First-principles data

According to PET-MAD-S 1.6 (machine-learned potential), ε1-copper germanide (Pmmn) (uniaxial [100] strain of -1%) has an energy relative to the unstrained cell of 0.553 meV/atom and a uniaxial stress, positive in tension of -1.429 GPa.
According to r2SCAN, rhombohedral Pt3Cu4 (R3m) (pressurized to 6 GPa) has a volume of 13 Å³/atom.
At the DD-PBE0 level, monoclinic carbon dioxide (CO2) (Cc) shows a calculated band gap of 11.1 eV.
At the HSE12 level, monoclinic BaTeF6 (C2/m) shows a calculated smallest direct gap of 6.026 eV.
At the r2SCAN level, orthorhombic Ru3CoAgAl4 (Fmm2) shows a longest distance from Co to its first shell of neighbours of 3.100 Å.
According to BLYP, tetragonal NaAu5Zn (I-4m2) (lattice fixed to that of SrAu5Zn) (remark: doubtful: the k-mesh, or the interpolation on it, may be too coarse) has a density of states within about 0.2 eV of the Fermi level of 0.295 states/eV per atom.
At the LAK level, rhombohedral W2Co3Cu (R-3m) (lattice fixed to that of Nb2Co3Cu) shows a density of states within about 0.2 eV of the Fermi level of 0.629 states/eV per atom, a spin polarisation near the Fermi level of -43.44 % and a largest spin moment on one atom of 2.071 μB.
At the HSE06 level, monoclinic B2NAs (Cm) shows a calculated band gap of 0.0 eV.